Computed values

crystal & space group & system & theory & remark & result & experimental value \\
\hline
gas-phase DEA reaction SnFBr$_{2}$ + e⁻ → SnBr$_{2}$⁻ + F & - & - & PBE0-D3(BJ)//ωB97X-D3(BJ) & not checked against measurements & thermochemical threshold energy at 0 K 1.21 eV & - \\
a-Al$_{2}$O$_{3}$ with an OH site density of 7.2 sites/nm² & - & (2,4-dimethylpentadienyl)(ethylcyclopentadienyl)ruthenium adsorbed, surface cell area 1.11 nm², p = 10 Pa & transition-state theory on ωB97M-V//r2SCAN+rVV10 & not checked against measurements; one patch of a glass that a learned potential made; the slab has a lower form & log10 of the equilibrium fractional coverage by the intact molecule, ignoring reactions (250 °C) -2.4 & - \\
ruthenium aluminide & Pm$\bar{3}$m & S$_\text{i}$, energetically preferred site, S with 2 Al and 4 Ru neighbors, referenced to S$_{2}$ gas & PBEsol on rescaled r2SCAN geometries & not checked against measurements & solution energy (without zero-point energy) 1.87 eV; solution energy (with zero-point energy from r2SCAN) 1.93 eV & - \\
second intermediate in the aqueous cleavage of the Ge-Ge bond of GeHF2-GeH3 (a cluster model of germanium) by HF2⁻ & - & 3 further explicit waters, etchant at 1 mol/L, associative path; at this point: adduct & B3LYP-D4/C-PCM & - & Ge-Ge distance (bond to the leaving group) 2.446 Å & - \\
amorphous InGaZnO4 & - & Zn atom (bonded to 5 O; 2.93 Å from the defect) at an O vacancy holding one H (charge -1; as H on metal; the missing O was bonded to 2 In and 1 Zn; nearest metals In at 2.0 Å, In at 2.1 Å, Zn at 2.4 Å, Ga at 2.8 Å and Ga at 2.9 Å) & HSE06 on r2SCAN geometries & such values missed their lab check; a learned potential made the glass; metals trap two of the electrons, and in HSE06 such forms are almost never as stable as charge +1 & quadrupole coupling C_Q of ⁶⁷Zn 24.3 MHz & - \\
SiH2(NEt2)2 adsorbed on amorphous SiO2 with 4.1 Si-CH3 per nm² & - & adsorbed as the whole molecule, 0.69 per square nanometre & HSE06-D3//r2SCAN+rVV10 & not checked against measurements; one small patch, and a learned potential made the glass & adsorption energy (negative if bound) -0.85 eV & - \\
LuHCl & R$\bar{3}$m & geometry optimized at the r²SCAN level & LAK & without dispersion, so weakly bound layers or chains may lie too far apart & product ρλ of resistivity and mean free path (constant mean free path, along a) 61.1 ×10⁻¹⁶ Ω m²; product ρλ of resistivity and mean free path (constant mean free path, along c) 981 ×10⁻¹⁶ Ω m²; product ρλ of resistivity and mean free path (constant mean free path, from the conductivity's mean over directions) 88.9 ×10⁻¹⁶ Ω m² & - \\
H$_{3}$O⁺-promoted hydrolysis of the Si–O bond in the Hf silicate model cluster Si(OH)$_{3}$-OHf(OH)$_{3}$ in water & - & 3 additional explicit water molecules, 1 M etchant, associative mechanism & ωB97M-V/SMD//B3LYP-D4 & this method missed its lab check; includes the metal's uptake of water; the metal may hold too few waters; forms with a further bridge, which can be much lower, were left out & Gibbs energy of the product complex relative to the separated reactants (25 °C) -42.4 kJ/mol & - \\
HfO$_{2}$ with the monoclinic P21/c structure and 9.38% cationic substitution by Ti & - & zero external stress, random alloy modelled by one Hf$_{29}$Ti$_{3}$O$_{64}$ SQS & r2SCAN+rVV10 & not checked against measurements & mean optical permittivity 4.77 & - \\
Mo on Ti's site in amorphous Ti38B25N37 & - & mean over sites & DFT-r2SCAN & not checked against measurements; a learned potential made the glass; the electronic state varies in some hops; sites were chosen for an easy hop of the host's atom & barrier to hop into a neighbouring Ti vacancy 1.71 eV; activation energy of the vacancy hop relative to Ti's own (barrier difference less binding) 0.72 eV & - \\
clean Rh(111) & - & F atom (bonded to Rh of the surface; one of 2 alike) of reacted SF6 (split into F3S (on Rh) and 3 × F (on Rh)), adsorbate coverage of 1.01 per nm² & r2SCAN on r2SCAN+rVV10 geometries & other products may be lower & Bader charge of F (ground state) -0.60 e; Bader charge of F (with the core hole, counting its charge) -0.02 e; adsorbate's gain of Bader electrons with the core hole (which overstates the charge transfer) 0.54 & - \\
ZrSi2 & Cmcm & - & optB88-vdW//rev-vdW-DF2 & - & formation energy -0.58 eV/atom & formation enthalpy = -159 kJ/mol (298 K) \\
free pair of neutral hafnium and lead atoms & - & lowest electronic state identified & scalar-relativistic r2SCAN & - & highest occupied orbital energy (0.45 Å apart) -4.35 eV; highest occupied orbital energy (0.5 Å apart) -3.08 eV; highest occupied orbital energy (0.6 Å apart) -4.20 eV; highest occupied orbital energy (0.7 Å apart) -5.07 eV; highest occupied orbital energy (0.8 Å apart) -4.95 eV; highest occupied orbital energy (0.9 Å apart) -4.81 eV & - \\
Mn substituting for Cu at the coincidence interface of Al-terminated θ-CuAl2(001) with O-terminated α-quartz SiO2(0001) & - & areal solute density 1/1.08 nm⁻², commensurate 3:5 surface cells, θ = 15°, ε(SiO$_{2}$) = 3.5%, -0.4% & DFT-r2SCAN & not checked against measurements; an idealized interface, with no sites tried inside the SiO2; the partner has distorted & segregation energy from a substitutional site in bulk CuAl2 (negative if bound) (most stable site) -0.24 eV & - \\
bare Ru(0001) & - & reaction Hf(NMe2)4 → C8H23HfN4* + H* (by C-H scission; Hf(NMe2)4 = tetrakis(dimethylamido)hafnium) at a full inhibitor layer of 2,2,6,6-tetramethyl-3,5-heptanedione (enol) (bound by Hthd → C11H19O2* + ½ H2; 1.9 per nm²), 1.57 nm² cell, gas at 10 Pa & transition-state theory on rev-vdW-DF2//r2SCAN+rVV10 & not checked against measurements; with estimated vibrations & Arrhenius activation energy of the reaction from the adsorbed state (250 °C) 1.35 eV; log10 of the rate constant of the reaction from the adsorbed state in s⁻¹ (250 °C) -4.4; log10 of the reaction probability per collision (250 °C) -19.2 & - \\
the reaction SiF2I* → SiF2* + I* on Si-terminated TaSi2(10-12) & - & - & r2SCAN+rVV10//rev-vdW-DF2 & the same calculation in rev-vdW-DF2 missed its lab check & activation barrier from the adsorbed reactant 0.15 eV & - \\
gaseous NbFCl4 & - & name: tetrachlorofluoroniobium & binary-encounter-Bethe (BEB) theory on Hartree-Fock orbitals with an ωB97M-V threshold & not checked against measurements; Hartree-Fock's electronic state may differ from DFT's & peak total electron-impact ionization cross section 15.8 Å²; electron energy at the peak of the ionization cross section 78 eV & - \\
gas-phase reaction Pb(OMe)2 → Pb(OMe) + OMe & - & - & a collision-limit estimate on CCSD(T)//PBE0-D3(BJ) & not checked against measurements & log10 of an upper bound on the high-pressure rate constant in s⁻¹ (200 °C) -12.2; log10 of an upper bound on the high-pressure rate constant in s⁻¹ (300 °C) -6.9; log10 of an upper bound on the high-pressure rate constant in s⁻¹ (400 °C) -3.1 & - \\
clean p(2×2)-reconstructed Si(100) surface with asymmetric dimers & - & band of the rock of CH3 bonded to C (mixed with the C-C stretch of CH3 bonded to C; rock of CH3 bonded to N; the 4th highest in wavenumber of 4 such; 2 modes per cell) at the reacting site after the step Hf(NEtMe)4 → Hf(NEtMe)3* + NEtMe*, 1.2 nm² supercell & DFT-PBEsol & not checked against measurements; the product may have lower forms; rough, from few k-points & infrared intensity (per cell, summed over both in-plane directions) 74 km/mol & - \\
W in place of one Ti atom in the top plane of the Ti(0001) surface & - & - & rev-vdW-DF2 & this method missed its lab check on pure metals; magnetic, but relaxed without spin & substitution energy (W taken from solid W, Ti returned to solid Ti) 0.64 eV & - \\
clean monoclinic HfO$_{2}$($\bar{1}$11) slab & - & intact adsorbed ZnEt2, adsorbate coverage of 0.76 per nm² & r2SCAN on r2SCAN+rVV10 geometries & - & shift of the vacuum level by the adsorbate (relative to the adsorbate-free surface) -0.28 eV & - \\
gaseous SnCl3(NSi2H6) & - & name: trichloro(disilylamido)tin & PBE0-D3(BJ)//ωB97X-D3(BJ) & not checked against measurements; the ion is at best metastable & adiabatic ionization energy 9.18 eV & - \\
ZrO$_{2}$ (polar orthorhombic Pca2₁) doped with Sr on 3.12% of the cation sublattice and charge-balanced by vacancies on 1.56% of O sites & - & film orientation (001), biaxial strain +3%, one Zr$_{31}$SrO$_{63}$ SQS, switching path: uniform, polar ↔ spacer layer swap & HSE06 on r2SCAN+rVV10 geometries & not checked against measurements; the path passes a structure below both polar states; may be too low, as this method's own top may lie elsewhere & switching barrier 2.1 meV per formula unit & - \\
c-indium sesquioxide & - & Mo$_\text{In}$, indium site having 6 oxygen neighbours, mean distance 2.19 Å, excess of spin-up over spin-down worth 1 μB at charge +2 and 2 μB at charge +1, charge +2 relaxed to a metastable form & DFT-r2SCAN & the host also self-traps holes; such values missed their lab check & emission width at 0 K (hole capture at charge +1) 0.49 eV & - \\
CH3C(O)CHO adsorbed on Cu(111) & - & - & r2SCAN+rVV10//rev-vdW-DF2 & the same calculation in rev-vdW-DF2 missed its lab check on binding energies & harmonic free energy of adsorption at 10 Pa (200 °C) -0.24 eV; harmonic free energy of adsorption at 10 Pa (300 °C) 0.05 eV; harmonic free energy of adsorption at 10 Pa (400 °C) 0.34 eV & - \\
a-InGaZnO (In:Ga:Zn = 3:1:2) & - & O atom (neighbours Ga at 1.95 Å (which has 5 O), In at 2.05 Å (5 O), In at 2.15 Å (6 O), In at 2.35 Å (4 O); 2.9 Å from the defect) at an O vacancy (charge 0; the missing O was bonded to 3 In and 1 Zn; nearest metals Zn at 1.6 Å, In at 1.9 Å, In at 2.5 Å, In at 2.9 Å and In at 3.1 Å) & r2SCAN with half a core hole & such values missed their lab check; a learned potential made the glass; it may ionize in a larger cell & shift of the onset of the O K-edge absorption (relative to the same atom without the defect) -0.21 eV; shift of the centroid of the O K-edge absorption (relative to the same atom without the defect) -0.03 eV & - \\
A15 Mo$_{3}$Ge & - & no grain boundaries, completely diffuse surface scattering, orientation average & r2SCAN + a Boltzmann size-effect model & not checked against measurements; its bulk resistivity comes from a calculation that missed its lab check & thin-film resistivity at 295 K (5 nm thick) 24.0 μΩ cm; thin-film resistivity at 295 K (10 nm thick) 19.4 μΩ cm; thin-film resistivity at 295 K (20 nm thick) 17.2 μΩ cm; thin-film resistivity at 295 K (50 nm thick) 15.9 μΩ cm & - \\
Zn-doped InAs (F-43m, 6.6×10²⁰ cm⁻³, 3.7% of In sites substituted) & - & regular array of uncharged dopant atoms, r2SCAN+rVV10-optimized cell of the undoped host, spin-orbit effects omitted & HSE06 on r2SCAN geometries & not checked against measurements & Fermi level below the valence band edge (undoped host with as many holes in jellium) 0.218 eV & - \\
a-InGaZnO (In:Ga:Zn = 5:1:3) & - & 24 Zn atoms, quenched, defect-free, sample ID 2 & DFT-r2SCAN & not checked against measurements; a learned potential made the glass & mean initial-state Zn 1s binding-energy shift (of the 17 bonded to 4 O, relative to the mean of all) 0.09 eV; mean initial-state Zn 1s binding-energy shift (of the 7 bonded to 5 O, relative to the mean of all) -0.21 eV & - \\
AlN(10-10), with one NH2 on each top Al and one H on each top N & - & Al atom (in CH3AlCl; bonded to C and Cl, and to 2 N of the surface) of the adsorbed product of the step N-H* + AlMe2Cl → N-AlMeCl* + CH4, coverage 1.08 per nm² & r2SCAN+rVV10 & the product may have lower forms & bond length Al-C 1.97 Å; bond length Al-Cl 2.20 Å; shortest bond length Al-N (to the surface) 1.91 Å; longest bond length Al-N (to the surface) 1.93 Å; height above the adsorbate-free surface's top heavy atom 0.1 Å & - \\
gaseous iodomethane (CH3I) & - & C atom (bonded to 3 H and I), free molecule & r2SCAN+rVV10 & - & bond length C-H 1.08 Å; bond length C-I 2.14 Å & - \\
CaCu2Ge2 & I4/mmm & - & TASK & not checked against measurements & ballistic conductance per area (across the (001) plane) 0.672 ×10¹⁵ S/m²; ballistic conductance per area (across the (100) plane) 0.540 ×10¹⁵ S/m²; ballistic conductance per area (across the (110) plane) 0.537 ×10¹⁵ S/m²; ballistic conductance per area (across the (101) plane) 0.568 ×10¹⁵ S/m²; ballistic conductance per area (across the (111) plane) 0.551 ×10¹⁵ S/m²; ballistic conductance per area (mean over all planes) 0.592 ×10¹⁵ S/m² & - \\